Simulation summary

compound  system  method  remark  result
t-HfO₂ (100) slab in vacuum (P42/nmc, 5 cation layers)  indexed on a 3.6 × 3.6 × 5.2 Å cell, bare  PBEsol on r²SCAN+rVV10 geometries  not checked against measurements  surface energy (mean of both faces) 1.61 J/m^2; energy above the bulk monoclinic (P21/c) polymorph 872.5 meV per cation; parent-crystal ΔE vs. bulk monoclinic (P21/c) 134.8 meV per cation; abs(E_vac(top face) − E_vac(bottom face)) 0.00 eV
a free-standing (001) film of 4 cation layers cut from tetragonal (P42/nmc) Hf0.5Zr0.5O2  indexed on a 3.6 × 3.6 × 5.2 Å cell, Hf and Zr in alternate planes, with 2 H2O taken up on each face per 26 Å² cell  r²SCAN on r²SCAN+rVV10 geometries  the same calculation in r2SCAN+rVV10 missed its lab check; it may have no barrier to the lower form; only metastable  surface energy (mean of both faces, relative to the crystal and free H2O at 0 K) -0.02 J/m^2; average adsorption energy E_ads per H₂O molecule, referenced to the clean slab (negative if favourable) -1.146 eV
unsupported (011) nanosheet comprising 12 cationic layers of orthorhombic Pca21-ZrO₂  polar axis c, with 3 H2O taken up on each face and 1 × (H⁺ taken off on the positive face and H⁺ added on the negative face) per 38 Å² cell  PBEsol on r²SCAN+rVV10 geometries  not checked against measurements  surface energy (mean of both faces, relative to the crystal and free H2O at 0 K) -0.19 J/m^2; energy with respect to the bulk monoclinic (P21/c) phase and isolated H₂O at 0 K 15.3 meV per cation; parent-crystal ΔE vs. bulk monoclinic (P21/c) 52.3 meV per cation